DFT results

compound; space group; case; functional; remark; result; lab value
Cu2AuAl; P4/mmm; on the lattice of Pd2AuAl; r2SCAN; -; C44 46.09 GPa; -
tetragonal LiHg2AlSe4; I-4, No. 82; -; SevenNet-l3i5 (machine-learned potential); -; "C44 17.93 GPa; ν_VRH 0.331; speed of sound (longitudinal, polycrystalline) 3.059 km/s; aggregate shear-wave velocity V_S 1.536 km/s; θ_D from elastic constants 170.9 K"; -
hexagonal CaNbB4; P6/mmm, No. 191; -; PET-OMat-S (machine-learned potential); -; "C44 136.5 GPa; ν_VRH 0.142; speed of sound (longitudinal, polycrystalline) 9.263 km/s; aggregate shear-wave velocity V_S 5.984 km/s; θ_D from elastic constants 891.2 K"; -
trigonal Na2LiFeH6; P-3m1, No. 164; -; MACE-MPA-0 (machine-learned potential); -; "C44 5.66 GPa; ν_VRH 0.283; speed of sound (longitudinal, polycrystalline) 5.313 km/s; aggregate shear-wave velocity V_S 2.921 km/s; θ_D from elastic constants 437.1 K"; -
rhombohedral ZnSc2SnO6; R3, No. 146; -; SevenNet-l3i5 (machine-learned potential); -; "C44 53.09 GPa; ν_VRH 0.320; speed of sound (longitudinal, polycrystalline) 6.613 km/s; aggregate shear-wave velocity V_S 3.400 km/s; θ_D from elastic constants 495.1 K"; -
tetragonal In2BiSb; P-4m2, No. 115; -; r2SCAN; -; "C44 24.58 GPa; ν_VRH 0.297; speed of sound (longitudinal, polycrystalline) 3.205 km/s; aggregate shear-wave velocity V_S 1.723 km/s; θ_D from elastic constants 172.1 K"; -
rhombohedral Sc3GaSe3S3; R3, No. 146; -; MACE-MPA-0 (machine-learned potential); -; "C44 26.68 GPa; ν_VRH 0.324; speed of sound (longitudinal, polycrystalline) 5.048 km/s; aggregate shear-wave velocity V_S 2.577 km/s; θ_D from elastic constants 305.7 K"; -
Rh; -; -; PBEsol; -; "C44 212.1 GPa; aggregate shear-wave velocity V_S 3.713 km/s; θ_D from elastic constants 515.7 K"; C44 184 GPa (fcc, 300 K), transverse speed of sound 3470 m/s, or 3.47 km/s, Debye temperature 480 K (fcc)
VRuCoGa; P4mm; -; PET-OMat-S (machine-learned potential); -; "C44 94.81 GPa; ν_VRH 0.311; speed of sound (longitudinal, polycrystalline) 5.841 km/s; aggregate shear-wave velocity V_S 3.057 km/s; θ_D from elastic constants 434.0 K"; -
SrZnAsH; R-3m; -; MACE-MPA-0 (machine-learned potential); -; "C44 38.27 GPa; ν_VRH 0.211; speed of sound (longitudinal, polycrystalline) 4.617 km/s; aggregate shear-wave velocity V_S 2.793 km/s; θ_D from elastic constants 337.0 K"; -
hexagonal MnAl6Ga2; P-62m, No. 189; -; MACE-MPA-0 (machine-learned potential); -; "C44 25.33 GPa; ν_VRH 0.365; speed of sound (longitudinal, polycrystalline) 5.057 km/s; aggregate shear-wave velocity V_S 2.331 km/s; θ_D from elastic constants 314.3 K"; -
trigonal Ta3TiW2C3; P3m1, No. 156; -; r2SCAN; doubtful: the cell is unstable against strain in DFT; "C44 76.70 GPa; ν_VRH 0.311; speed of sound (longitudinal, polycrystalline) 5.530 km/s; aggregate shear-wave velocity V_S 2.894 km/s; θ_D from elastic constants 408.3 K"; -
tetragonal MgCuO2; I4mm, No. 107; -; LDA; -; C44 -11.05 GPa; -
CsRb3Gd4S8; R-3m; on the lattice of CsRb3Gd4Se8; PBEsol; -; "C44 13.79 GPa; largest single-site spin moment (m_max) 6.932 μB; ν_VRH 0.198; speed of sound (longitudinal, polycrystalline) 3.450 km/s; aggregate shear-wave velocity V_S 2.117 km/s; θ_D from elastic constants 222.1 K"; -
tetragonal GdSbO4; I41/a, No. 88; -; r2SCAN; doubtful: the cell is unstable against strain in DFT; "C44 38.42 GPa; ν_VRH 0.374; speed of sound (longitudinal, polycrystalline) 5.106 km/s; aggregate shear-wave velocity V_S 2.289 km/s; θ_D from elastic constants 326.9 K"; -
hexagonal AlB2; P6/mmm, No. 191; -; MACE-MPA-0 (machine-learned potential); -; "C44 29.86 GPa; ν_VRH 0.369; speed of sound (longitudinal, polycrystalline) 10.30 km/s; aggregate shear-wave velocity V_S 4.696 km/s; θ_D from elastic constants 775.3 K"; -
tetragonal Fe2CoB2; P4/mbm, No. 127; -; SevenNet-0 (machine-learned potential); doubtful: it relaxed to a cell whose proportions differ from the given one's by over 8%; "C44 136.9 GPa; ν_VRH 0.315; speed of sound (longitudinal, polycrystalline) 7.340 km/s; aggregate shear-wave velocity V_S 3.817 km/s; θ_D from elastic constants 620.4 K"; -
rhombohedral In2Al3AsBi4; R3m, No. 160; -; r2SCAN; -; "C44 20.59 GPa; ν_VRH 0.278; speed of sound (longitudinal, polycrystalline) 3.475 km/s; aggregate shear-wave velocity V_S 1.928 km/s; θ_D from elastic constants 200.1 K"; -
tetragonal Ce3ZnN; P4/mmm, No. 123; -; SevenNet-0 (machine-learned potential); doubtful: it relaxed to a cell whose proportions differ from the given one's by over 8%; "C44 32.92 GPa; ν_VRH 0.288; speed of sound (longitudinal, polycrystalline) 3.745 km/s; aggregate shear-wave velocity V_S 2.043 km/s; θ_D from elastic constants 246.6 K"; -
tetragonal Ba4WSnO8; P4/mmm, No. 123; -; MACE-MPA-0 (machine-learned potential); -; "C44 43.27 GPa; ν_VRH 0.276; speed of sound (longitudinal, polycrystalline) 4.758 km/s; aggregate shear-wave velocity V_S 2.646 km/s; θ_D from elastic constants 342.1 K"; -
tetragonal Fe2CoPtNi2; P4mm, No. 99; -; PBEsol; -; "C44 112.8 GPa; ν_VRH 0.322; speed of sound (longitudinal, polycrystalline) 5.474 km/s; aggregate shear-wave velocity V_S 2.806 km/s; θ_D from elastic constants 413.0 K"; -
tetragonal ZrGeO4; I41/amd, No. 141; -; rigid-ion Morse (force field); -; "C44 46.76 GPa; ν_VRH 0.358; speed of sound (longitudinal, polycrystalline) 7.879 km/s; aggregate shear-wave velocity V_S 3.707 km/s; θ_D from elastic constants 545.4 K"; -
rhombohedral Nb3Ru4Al; R-3m, No. 166; -; PET-MAD-S 1.6 (machine-learned potential); -; "C44 77.27 GPa; ν_VRH 0.329; speed of sound (longitudinal, polycrystalline) 5.525 km/s; aggregate shear-wave velocity V_S 2.791 km/s; θ_D from elastic constants 374.5 K"; -
tetragonal CsBe4Bi3; P4/mmm, No. 123; -; r2SCAN; -; "C44 19.06 GPa; ν_VRH 0.273; speed of sound (longitudinal, polycrystalline) 2.925 km/s; aggregate shear-wave velocity V_S 1.634 km/s; θ_D from elastic constants 184.8 K; density of states within about 0.2 eV of the Fermi energy 0.044 states/eV per atom"; -
Cd3Zn2Se4Te; R3m; -; Stillinger-Weber (force field); -; "C44 24.52 GPa; ν_VRH 0.293; speed of sound (longitudinal, polycrystalline) 4.099 km/s; aggregate shear-wave velocity V_S 2.220 km/s; θ_D from elastic constants 246.9 K"; -
wurtzite CdTe; P63mc, No. 186; -; Stillinger-Weber (force field); -; "C44 18.21 GPa; ν_VRH 0.298; speed of sound (longitudinal, polycrystalline) 3.436 km/s; aggregate shear-wave velocity V_S 1.844 km/s; θ_D from elastic constants 189.3 K"; "CdTe (F-43m): Debye temperature 160.8 K (from elastic constants, limit T to 0 K); CdTe (zincblende, F-43m): Poisson's ratio 0.41, longitudinal speed of sound 3.4 km/s (300 K), transverse speed of sound 1.7 km/s (300 K)"
tetragonal ScS4; P4/mcc, No. 124; -; r2SCAN; -; "C44 21.59 GPa; ν_VRH 0.232; speed of sound (longitudinal, polycrystalline) 5.912 km/s; aggregate shear-wave velocity V_S 3.491 km/s; θ_D from elastic constants 422.7 K"; -
NiAs-type BaO; P63/mmc; -; PET-OMAD-S (machine-learned potential); -; "C44 24.41 GPa; ν_VRH 0.326; speed of sound (longitudinal, polycrystalline) 4.149 km/s; aggregate shear-wave velocity V_S 2.110 km/s; θ_D from elastic constants 258.7 K"; BaO (rock salt, Fm-3m): Poisson's ratio 0.297 (298 K, adiabatic, Hill average of single-crystal constants, ultrasonic pulse), longitudinal speed of sound 4.523 km/s (298 K, adiabatic, Hill average of single-crystal constants, ultrasonic pulse), transverse speed of sound 2.43 km/s (polycrystal), Debye temperature 297 K (296 K, from elastic constants, Hill average of single-crystal constants)
tetragonal Ti2CoCu; I4/mmm, No. 139; -; r2SCAN; doubtful; "C44 87.61 GPa; ν_VRH 0.307; speed of sound (longitudinal, polycrystalline) 5.727 km/s; aggregate shear-wave velocity V_S 3.022 km/s; θ_D from elastic constants 420.0 K"; -
trigonal RbKPb2Bi2; P3m1, No. 156; -; PBEsol; -; "C44 11.49 GPa; ν_VRH 0.277; speed of sound (longitudinal, polycrystalline) 2.198 km/s; aggregate shear-wave velocity V_S 1.222 km/s; θ_D from elastic constants 118.3 K"; -
rhombohedral HfTa2VC3; R3m, No. 160; -; MACE-MPA-0 (machine-learned potential); -; "C44 61.69 GPa; ν_VRH 0.319; speed of sound (longitudinal, polycrystalline) 5.663 km/s; aggregate shear-wave velocity V_S 2.922 km/s; θ_D from elastic constants 424.4 K"; -
rhombohedral CuPbH6; R-3m, No. 166; -; PET-OMat-S (machine-learned potential); -; "C44 9.88 GPa; ν_VRH 0.363; speed of sound (longitudinal, polycrystalline) 2.867 km/s; aggregate shear-wave velocity V_S 1.328 km/s; θ_D from elastic constants 210.8 K"; -